Calculations on Ca2VO3 (space group P-3m1, No. 164) with HSE06, on the structure from r²SCAN, of the electrons alone, at long wavelengths yield a birefringence of 0.036 and a real part of the refractive index of 2.019.
Calculations on ordered Ga0.25Al0.75As (space group P-43m, No. 215) with HSEsol, of the electrons alone, at long wavelengths yield a birefringence of 0.000 and a real part of the refractive index of 2.970. When Ga0.25Al0.75As (alloy, F-43m) is measured, the refractive index is 3.027 (film, at 1550 nm, m-line grating coupling).
Calculations on HfSi2O6 (space group C2/c, No. 15) with r²SCAN, of the electrons alone, at long wavelengths yield a birefringence of 0.047 and a real part of the refractive index of 1.711.
Calculations on SrCu2GeSe4 (space group Ama2, No. 40) with r²SCAN, of the electrons alone, at long wavelengths yield a birefringence of 0.300 and a real part of the refractive index of 2.867.
Calculations on wurtzite-derived ZnSiN2 with r²SCAN, of the electrons alone, at long wavelengths yield a birefringence of 0.041 and a real part of the refractive index of 2.189. When ZnSiN2 (Pna21) is measured, the refractive index is 2.179 (film, at 676.4 nm, in the basal plane, TE min guided mode, assumed to be n_x).
With r²SCANh, of the electrons alone, at long wavelengths, we obtain for AgScSe2 (space group P-3m1) a birefringence of 0.056 and a real part of the refractive index of 3.008.
With r²SCAN, of the electrons alone, at long wavelengths, we obtain for β-TaON (space group P21/c, No. 14) a birefringence of 0.281 and a real part of the refractive index of 2.810.
With r²SCANh, of the electrons alone, at long wavelengths, we obtain for Ba3ZnNb2O9 (space group P-3m1, No. 164) a birefringence of 0.023 and a real part of the refractive index of 2.121.
With r²SCANh, of the electrons alone, at long wavelengths, we obtain for Li2CdTiO4 (space group P2/c, No. 13) a birefringence of 0.063 and a real part of the refractive index of 2.101.
Calculations on Na3CuO2 (space group Ibam, No. 72) with r²SCAN, of the electrons alone, at long wavelengths yield a birefringence of 0.118 and a real part of the refractive index of 1.883.
With r²SCANh, of the electrons alone, at long wavelengths, we obtain for MgZn3Te4 (space group I-42m) a birefringence of 0.001 and a real part of the refractive index of 2.577.
With HSEsol, of the electrons alone, at long wavelengths, we obtain for AgZn2GaS4 (space group I-42m, No. 121) a birefringence of 0.020 and a real part of the refractive index of 2.362.